First-principles data

monoclinic β-Ga2O3 (C2/m) with 8.33% of the Ga atoms replaced by Ce (3.2×10²¹ cm⁻³), r2SCAN cell dimensions of the dopant-free crystal, periodic neutral dopants on 6-coordinate sites with O ligands, spin-orbit effects excluded by r2SCAN (remark: not checked against measurements; dopant states pin the Fermi level, so the carrier count is an estimate) → share of the conduction band edge on Ce 2.0 %, spin splitting of the conduction band edge (minority minus majority) 0.015 eV
R3m InGaZnO4 with 25% of the In atoms replaced by Ce (3.1×10²¹ cm⁻³), crystal with separate Ga and Zn layers, neutral dopants in a periodic supercell, undoped r2SCAN lattice parameters, without SOC by HSE06 on r2SCAN geometries (remark: not checked against measurements) → share of the conduction band edge on Ce 1.0 %, spin splitting of the conduction band edge (minority minus majority) 0.006 eV